* bixbyite In2O3, (Hf_In + Mg_In) complex, charge +1, spin 1/2, on the In site with 6 O at a mean 2.18 Å and the In site with 6 O at a mean 2.19 Å, about C1 symmetry, nucleus: In with 6 O at 2.13 to 2.19 Å, 2.19 Å from the atom with the most spin: DD-PBE0 on HSE06 geometries e²Qq/h of ¹¹⁵In -92.2 MHz, Voronoi spin population of the atom -0.009 electrons